First-principles data

PET-OMat-S (machine-learned potential) gives the calcium rhenium fluoride CaReF₆ (space group R3̄, #148) ((112̄0)-plane biaxial strain: -1%) an energy relative to the unstrained cell of 0.653 meV/atom and a mean in-plane stress, positive in tension of -0.374 GPa.

GFN1-xTB (tight binding) predicts that SnSi₆C (space group P4̄2m, #111) ((001)-plane biaxial strain: -1.2%) has an energy relative to the unstrained cell of 2.346 meV/atom and a mean in-plane stress, positive in tension of -1.595 GPa.

rigid-ion Morse (force field) predicts that SnTi₂Ca₂SiO₁₀ (space group C2, #5) ((010)-plane biaxial strain: +0.75%) has an energy relative to the unstrained cell of 0.756 meV/atom and a mean in-plane stress, positive in tension of 1.258 GPa.

BEEF-vdW predicts that the tantalum telluride TaTe₄ (space group P4/mcc, #124) (under +3.38% shear between [110] and [001]) has an energy relative to the unstrained cell of 1.348 meV/atom and a shear stress of 0.432 GPa.